[DFT-r2SCAN] S substituting for Si at the coincidence interface of B20 CoSi(001) with bcc Ta(110), substituting for Si 1.2 Å from the interface plane, one solute atom per 1.15 nm², matched at 6:15 surface cells, rotated by 1°, Ta strained by 2.7% and -3.2% (remark: not checked against measurements; an idealized interface, with no sites tried inside the Ta; r2SCAN probably overstates its magnetism; the host has moments that may be an artifact; the interface was relaxed in a higher electronic state): segregation energy from substitutional solution in the CoSi bulk (negative when the solute is bound) = -1.63 eV
[rev-vdW-DF2] As substituting for Si at the coincidence interface of B20 CoSi(001) with two sheets of graphene, one solute atom per 0.77 nm², matched at 4:15 surface cells, rotated by 15°, graphene strained by 0.8% and -3% (remark: not checked against measurements; an idealized interface, with no sites tried inside the graphene; the interface was relaxed in a higher electronic state): segregation energy at the most stable site, relative to a substitutional site in bulk CoSi (negative = favorable segregation) = -1.42 eV